Crystal; Space group; System; Theory; Result
Fe₄Co₅Ni; P4/mmm; uniaxial strain ε = +3% along [100]; WC; total magnetic moment per atom 2.0 μB per atom
Rb₃Sb₂Cl₉; P321; -; DFT-r2SCAN; hole effective mass mh* harmonically averaged over directions 0.778 m_0